Computed values

TiVGe2 in #47 / LDA (VWN) / DOS within ~0.2 eV of E_F 0.730 states/eV per atom
Hf5Al2C3 in #166, -3.6% (0001) biaxial strain, out-of-plane dimension fixed / DFT-PBEsol (remark: doubtful) / DOS within ~0.2 eV of E_F 0.274 states/eV per atom
Ga2B2N3As in R3m, at 1 GPa / DFT (LDA) / DOS within ~0.2 eV of E_F 0.094 states/eV per atom
zinc-blende tantalum(IV) carbide, +2.25% shear deformation between [001] and [110] / WC / DOS within ~0.2 eV of E_F 0.363 states/eV per atom / average Fermi velocity 6.890 10⁵ m/s